Simulation summary

Crystal & Case & Functional & Remark & Result \\
\hline
α-cristobalite SiO2(101) with 4.9 Cl per nm² & etch step (*O)3SiCl + HF(g) + HF(g) → (*O)2SiClF + *OH + HF(g) (HF breaking the Si-O back bond, with a second HF as the proton's relay), 1.63 nm² cell & r2SCAN+rVV10 & - & highest occupied level of the slab (before the step, relative to vacuum) -8.57 eV; lowest unoccupied level of the slab (before the step, relative to vacuum) -1.77 eV; highest occupied level of the slab (after the step, with any gaseous product gone, relative to vacuum) -8.39 eV; lowest unoccupied level of the slab (after the step, with any gaseous product gone, relative to vacuum) -1.71 eV \\
amorphous Si3N4 with 4.3 F and 4.3 NH per nm² & etch step (*N)2SiF2 + ClF3(g) → (*N)SiF3 + *N(ClF2) (ClF3 breaking the Si-N back bond; once the site has reacted with 1 HF), at the Si that starts bonded to F at 1.58, F at 1.58, N at 1.72 and N at 1.74 Å, whose 1.72 Å bond breaks, 1.16 nm² cell & r2SCAN+rVV10 & one patch of a glass that a learned potential made; one site of one small amorphous model; the surface is metastable, as it has a lower form & highest occupied level of the slab (before the step, relative to vacuum) -6.28 eV; lowest unoccupied level of the slab (before the step, relative to vacuum) -2.10 eV; change in the cell's outward dipole (at the transition state, from the surface before the step) -1.06 e Å; Hirshfeld charge of the reacting N atom (at the transition state) -0.32 e \\
hydroxylated monoclinic HfO2(-111), with 2.3 terminal OH and 2.3 bridging OH per nm² & reaction O-H* + O-WF5* → (O)2WF4* + HF (later ligand exchange; following O-H* + WF6 → O-WF5* + HF; the grafted W is bonded to two O of the surface), 1.31 nm² cell & r2SCAN+rVV10 & - & highest occupied level of the slab (after the step, with any gaseous product gone, relative to vacuum) -7.16 eV; lowest unoccupied level of the slab (after the step, with any gaseous product gone, relative to vacuum) -4.62 eV; change in the cell's outward dipole (after the step, with any gaseous product gone, from the surface before the step) 0.36 e Å \\